We ran r2SCAN on BaF₄Li [P1̄] and found that its electron DOS effective mass is 8.2 mₑ, its conduction-band effective DOS at 300 K is 5.9e+20 per cm³, its energy separation to the next conduction band of the same spin is 0.07 eV, its effective hole mass is 16 mₑ, its density-of-states mass md* for holes is 17 mₑ and its effective DOS Nv (T = 300 K) is 1.8e+21 per cm³.

We ran r2SCAN on GaNi₄Y [Cmmm] and found that its average volume per atom is 13.8 Å³ per atom.